1. amorphous SiO₂ surface bearing 4.1 OH per square nanometre, etch step (*O)3SiF + HF(g) → (*O)2SiF2 + *OH (HF breaking the Si-O back bond, with a neighbouring group of the surface as the proton's relay), at a site where one Si atom starts bonded to F at 1.58, O at 1.60, O at 1.61, O at 1.63 Å, 1.45 nm² cell: r²SCAN+rVV10 (remark: not checked against measurements; one patch of a glass that a learned potential made; one site of one small amorphous model; the reference surface relaxed to a lower form; the surface is metastable, as it has a lower form) adsorption energy before reaction (negative if bound) -0.65 eV, reaction energy (from the separated reactants to the product) -1.40 eV
2. Si(100)-(2×1), with one F on each dimer atom, etch step (*O)2(*SiF)SiF + HF(g) → (*O)(*SiF)SiF2 + *OH (HF breaking the Si-O back bond; O inserted in two of its back bonds), 1.18 nm² cell: HSE06-D3(BJ)//r²SCAN+rVV10 with a ωB97M-V cluster correction (remark: not checked against measurements) adsorption energy before reaction (negative if bound) -0.26 eV, reaction energy (from the separated reactants to the product) -0.46 eV
3. (2×1) Si₀.₅Ge₀.₅(100) with one hydrogen atom chemisorbed on each atom of the surface dimers, etch step (*GeH)(*Si)2SiH + H2O(g) → (*GeH)(*Si)SiH(OH) + *SiH (H2O breaking the Si-Si back bond), at the Si that starts bonded to H at 1.49, Si at 2.35, Si at 2.36 and Ge at 2.46 Å, whose 2.36 Å bond breaks, 1.22 nm² cell: r²SCAN+rVV10 (remark: not checked against measurements; one random arrangement of the alloy) adsorption energy before reaction (negative if bound) -0.25 eV, reaction energy (from the separated reactants to the product) -0.18 eV, reaction energy (from the separated reactants to the product, at the best site found) -0.23 eV